Calculated properties

Within PBE0-D3(BJ)//ωB97X-D3(BJ), dissociative electron capture by gaseous NiHF to give NiH + F⁻ (remark: not checked against measurements) is found to have a thermodynamic threshold (T = 0 K) of 1.06 eV.
Within ωB97M-V//ωB97X-D3(BJ), the gas-phase dissociative electron attachment e⁻ + Mo(NCMe)2 → Mo(NCMe)⁻ + MeCN (NCMe: acetonitrile) (remark: not checked against measurements; a ground state's spin is unsure) is found to have a thermodynamic threshold (T = 0 K) of -0.15 eV.
Within CCSD(T)//ωB97X-D3(BJ), the gas-phase dissociative electron attachment e⁻ + SnH(NH2)2 → Sn(NH2)2⁻ + H (remark: not checked against measurements) is found to have a thermodynamic threshold (T = 0 K) of 0.90 eV.
the gas-phase ion-pair formation e⁻ + SiH2(OEt) → SiH2⁻ + OEt⁺ (rearranged) + e⁻ was studied in r2SCAN-D4//ωB97X-D3(BJ) (remark: not checked against measurements), where its thermodynamic threshold (T = 0 K) equals 8.88 eV.